Formula, Case, Theory, Remark, Result
amorphous In-Ga oxide (In:Ga = 1:1), "Ga atom (bonded to 4 O at 1.82 to 1.88 Å), defect-free, quenched sample 5", LAK on r2SCAN geometries, such values missed their lab check; a learned potential made the glass, C_Q(⁷¹Ga) 34.1 MHz
CH3NH2* dissociating to CH3NH* + H* on Al/Cu-terminated η2-CuAl(001) (b < c < a), -, optB88-vdW//rev-vdW-DF2, not checked against measurements, "surface reaction energy ΔE, each adsorbate in its own cell -0.35 eV"
interstitial H in non-crystalline In-Sn oxide of metal ratio In:Sn = 5:1, "155-atom model no. 5, E_F = E_CBM, chemical potential from ½H2", DD-PBE0, a learned potential made the glass; not checked against measurements, "E_f at the most stable site (q = +1) -1.42 eV; formation energy at the energetically preferred site for net charge -1, taking only the hydride form for the -1 state 1.29 eV; ΔE_f of OH adjacent to two trapped electrons at its lowest-energy site (q = -1) 0.57 eV"
"Ga_As point defect close to the Al2O3/GaAs(001) interface, As-terminated on the GaAs side", "6.5 Å into the GaAs from interface 2, the lower As-terminated (001) face of GaAs against Al2O3, at a site bonded to 4 Ga", HSE06, one site in one model; this method missed its lab check, "Franck–Condon (vertical) charge transition level, -1 → -2, above the GaAs valence band edge 1.04 eV; relaxation energy after the vertical transition from charge -1 to -2 0.24 eV; Franck–Condon (vertical) charge transition level, -2 → -1, above the GaAs valence band edge 0.57 eV; relaxation energy after the vertical transition from charge -2 to -1 0.23 eV; offset ΔQ of the potential energy minima in the configuration coordinate diagram, -1/-2 2.6 amu^½ Å"